r2SCAN gives monoclinic MgPd4Cu (space group C2/m) an energy of formation of -0.32 eV/atom.
r2SCAN gives Ca2PtZn2 (space group C2/m) an energy of formation of -0.61 eV/atom.
r2SCAN gives orthorhombic TiMnAl2 (space group Cmcm) an energy of formation of -0.25 eV/atom.
r2SCAN+U gives orthorhombic Y2FeRuO7 (space group Imma) an energy of formation of -2.62 eV/atom.
r2SCAN predicts that monoclinic Cs2CO3 (space group P21/c) has an energy of formation of -1.88 eV/atom. Measurements on Cs2CO3 (P21/c) find a formation enthalpy of -271.88 kcal/mol (298 K).
r2SCAN gives BaSrPdF6 (space group Aea2) an energy of formation of -3.28 eV/atom.
r2SCAN predicts that ScTa2NbC4 (space group P2/m) has an energy of formation of -0.79 eV/atom.
r2SCAN gives triclinic Li3Ag3P2S8 (space group P1) an energy of formation of -0.68 eV/atom.
r2SCAN+rVV10 predicts that monoclinic ordered Ba0.5Sr2.5Bi2 (space group C2/m) has an energy of formation of -1.06 eV/atom.
r2SCAN predicts that monoclinic KLuSiS4 (space group P21) has an energy of formation of -1.59 eV/atom.
r2SCAN predicts that orthorhombic TiAu4 (space group Immm) has an energy of formation of -0.28 eV/atom.
r2SCAN gives NbNi9Al2 (space group P4/mmm) an energy of formation of -0.39 eV/atom.